Simulation summary

* Au3Ag2In(11-20) surface in P-6m2, d_slab = 7.4 Å: r²SCAN average nearest-neighbor distance ⟨dNN⟩ 2.783 Å, height difference between the highest and lowest nuclei in the film 6.827 Å, closest atom–atom distance 2.705 Å
* TiTaNb2N4 in P4mm, (110) surface, 10.8 Å film: r²SCAN average nearest-neighbor distance ⟨dNN⟩ 2.110 Å, height difference between the highest and lowest nuclei in the film 9.150 Å, closest atom–atom distance 2.005 Å
* Ir2PdNi(11-20) surface in R-3m, d_slab = 5.4 Å: r²SCAN average nearest-neighbor distance ⟨dNN⟩ 2.498 Å, height difference between the highest and lowest nuclei in the film 4.283 Å, closest atom–atom distance 2.444 Å
* ZrCuGa(010) surface in Pnma, d_slab = 6.2 Å: r²SCAN average nearest-neighbor distance ⟨dNN⟩ 2.567 Å, height difference between the highest and lowest nuclei in the film 4.465 Å, closest atom–atom distance 2.436 Å
* CaRu2GeAs(100) surface in I4mm, d_slab = 6.3 Å: r²SCAN average nearest-neighbor distance ⟨dNN⟩ 2.550 Å, height difference between the highest and lowest nuclei in the film 4.328 Å, closest atom–atom distance 2.351 Å
* Ga in Cmcm, (010) surface, 8.0 Å film: r²SCAN average nearest-neighbor distance ⟨dNN⟩ 2.728 Å, height difference between the highest and lowest nuclei in the film 6.049 Å, closest atom–atom distance 2.670 Å
* La2Rh2Pd(100) surface in Immm, d_slab = 4.6 Å: r²SCAN average nearest-neighbor distance ⟨dNN⟩ 2.656 Å, height difference between the highest and lowest nuclei in the film 3.164 Å, closest atom–atom distance 2.633 Å
* full-Heusler ScPd2Sn(110) surface, d_slab = 9.2 Å: r²SCAN average nearest-neighbor distance ⟨dNN⟩ 2.743 Å, height difference between the highest and lowest nuclei in the film 7.089 Å, closest atom–atom distance 2.691 Å
* Pd4AuSn(110) surface in C2/m, d_slab = 10.7 Å: r²SCAN average nearest-neighbor distance ⟨dNN⟩ 2.725 Å, height difference between the highest and lowest nuclei in the film 9.280 Å, closest atom–atom distance 2.651 Å
* TaRh2 in I41/amd, (101) surface, 7.6 Å film: r²SCAN average nearest-neighbor distance ⟨dNN⟩ 2.571 Å, height difference between the highest and lowest nuclei in the film 6.559 Å, closest atom–atom distance 2.464 Å
* FeAuSb4(010) surface in P2_1/c, d_slab = 12.8 Å: GGA-PBEsol average nearest-neighbor distance ⟨dNN⟩ 2.531 Å, height difference between the highest and lowest nuclei in the film 10.60 Å, closest atom–atom distance 2.416 Å
* LaPTe(010) surface in Pnma, d_slab = 4.0 Å: r²SCAN average nearest-neighbor distance ⟨dNN⟩ 2.677 Å, height difference between the highest and lowest nuclei in the film 3.513 Å, closest atom–atom distance 2.060 Å
* KBiSeTe(11-20) surface in R3m, d_slab = 10.9 Å: HSE06 average nearest-neighbor distance ⟨dNN⟩ 2.931 Å, height difference between the highest and lowest nuclei in the film 9.334 Å, closest atom–atom distance 2.680 Å
* Cr4InAlC2(11-20) surface in P-6m2, d_slab = 7.2 Å: GGA-PBEsol average nearest-neighbor distance ⟨dNN⟩ 2.101 Å, height difference between the highest and lowest nuclei in the film 6.350 Å, closest atom–atom distance 1.876 Å
* BiSbTe3 in R3m, sheet, 1 layer: r2SCAN+D3(BJ) average nearest-neighbor distance ⟨dNN⟩ 3.054 Å, distance between the outermost atomic planes 7.472 Å, unit-cell parameter a 4.316 Å
* Ca2ScSbO6(010) surface in P2_1/c, d_slab = 8.5 Å: HSE06 average nearest-neighbor distance ⟨dNN⟩ 2.010 Å, height difference between the highest and lowest nuclei in the film 7.496 Å, closest atom–atom distance 1.881 Å
* Pt4Pd3 in Immm, (100) surface, 6.9 Å film: r²SCAN average nearest-neighbor distance ⟨dNN⟩ 2.641 Å, height difference between the highest and lowest nuclei in the film 5.477 Å, closest atom–atom distance 2.562 Å
* Y2CuTe in Cmcm, (100) surface, 8.1 Å film: r²SCAN average nearest-neighbor distance ⟨dNN⟩ 2.888 Å, height difference between the highest and lowest nuclei in the film 7.135 Å, closest atom–atom distance 2.549 Å
* TiNb3C2N2(100) surface in I4/mmm, d_slab = 8.8 Å: r²SCAN average nearest-neighbor distance ⟨dNN⟩ 2.101 Å, height difference between the highest and lowest nuclei in the film 6.921 Å, closest atom–atom distance 1.990 Å
* SrCuIn3(100) surface in I4mm, d_slab = 6.7 Å: r²SCAN average nearest-neighbor distance ⟨dNN⟩ 2.797 Å, height difference between the highest and lowest nuclei in the film 4.963 Å, closest atom–atom distance 2.597 Å
* Sr2AlO4(001) surface in I4/mmm, d_slab = 18.7 Å: r²SCAN average nearest-neighbor distance ⟨dNN⟩ 2.090 Å, height difference between the highest and lowest nuclei in the film 16.37 Å, closest atom–atom distance 1.893 Å
* Zn2InSb2 in P-3m1, (11-20) surface, 6.5 Å film: r²SCAN average nearest-neighbor distance ⟨dNN⟩ 2.750 Å, height difference between the highest and lowest nuclei in the film 4.739 Å, closest atom–atom distance 2.646 Å
* Sc2BiO2(101) surface in I4/mmm, d_slab = 3.5 Å: r²SCAN average nearest-neighbor distance ⟨dNN⟩ 2.187 Å, height difference between the highest and lowest nuclei in the film 1.975 Å, closest atom–atom distance 1.971 Å
* Y3NiIn3Sn2(10-10) surface in P-62m, d_slab = 6.5 Å: r²SCAN average nearest-neighbor distance ⟨dNN⟩ 2.858 Å, height difference between the highest and lowest nuclei in the film 4.726 Å, closest atom–atom distance 2.764 Å
* TaPt2, (001) film, ~8 Å slab cut parallel to {11-20} of the hexagonal parent structure, with Al occupying the outermost Ta sites: GGA-PBEsol average nearest-neighbor distance ⟨dNN⟩ 2.574 Å, distance between the outermost atomic planes 6.904 Å, substituent–host NN distance in the slab 2.560 Å
* Zr4FeAg, (110) film, roughly 9 Å in thickness, outermost Zr sites occupied by Hf: GGA-PBEsol average nearest-neighbor distance ⟨dNN⟩ 2.620 Å, distance between the outermost atomic planes 8.269 Å, substituent–host NN distance in the slab 2.384 Å
* Hf2Te3(11-20) surface in R-3, d_slab = 10.3 Å: r²SCAN average nearest-neighbor distance ⟨dNN⟩ 2.817 Å, height difference between the highest and lowest nuclei in the film 10.23 Å, closest atom–atom distance 2.733 Å
* ScRu2Ga2(100) surface in P4/mbm, d_slab = 3.5 Å: r²SCAN average nearest-neighbor distance ⟨dNN⟩ 2.516 Å, height difference between the highest and lowest nuclei in the film 2.624 Å, closest atom–atom distance 2.494 Å
* Pt6Cu5As(001) surface in Immm, d_slab = 5.9 Å: r²SCAN average nearest-neighbor distance ⟨dNN⟩ 2.571 Å, height difference between the highest and lowest nuclei in the film 4.528 Å, closest atom–atom distance 2.503 Å
* Pb4SnSe2Te3 in C2/m, (010) surface, 4.4 Å film: r²SCAN average nearest-neighbor distance ⟨dNN⟩ 2.912 Å, height difference between the highest and lowest nuclei in the film 2.466 Å, closest atom–atom distance 2.745 Å
* InGaTe2 in P-3m1, sheet, 3 layers: HSE06+D3 average nearest-neighbor distance ⟨dNN⟩ 2.689 Å, distance between the outermost atomic planes 23.10 Å, avg. interlayer spacing 8.915 Å
* PdF4 in Cmce, sheet, number of layers: 1: r2SCAN+D3(BJ) average nearest-neighbor distance ⟨dNN⟩ 1.913 Å, distance between the outermost atomic planes 3.025 Å, unit-cell parameter a 4.646 Å, unit-cell parameter b 5.383 Å